Simulation summary

When NiGeO$_2$ in P2$_1$, No. 4 is calculated with r2SCAN+U, the volume is 14.9 Å³ per atom.
When Bi$_3$PaBa$_2$ in C2/m, No. 12 (element: N) is calculated with r2SCAN, the theoretical band gap once filled with N is 0.22 eV.
We ran r2SCAN on Co$_3$MnNb$_2$ in P6$_3$/mmc, No. 194 and found that its density is 8.75 g/cm³, its energy above competing phases is 119 meV/atom, its cohesive energy is 5.12 eV/atom and its states at Fermi level is 1.21 per eV per atom.
When HgBa$_2$S$_3$ in Pnma, No. 62 is calculated with r2SCAN, the net magnetic moment is 0.00 μB per atom.
When LiAgF2 in R-3m is calculated with HSE06, the theoretical band gap is 3.29 eV.
We ran HSE06 on calcium metagermanate wollastonite in P$\bar{1}$, No. 2 and found that its theoretical band gap is 5.42 eV.
When Sc$_5$Si$_2$Te$_2$ in Cmce, No. 64 (no spin) is calculated with r2SCAN, the formation energy is -1.06 eV per atom.
We ran r2SCAN on Cd3Ga2Te6 in C2 and found that its volume is 33.6 Å³ per atom.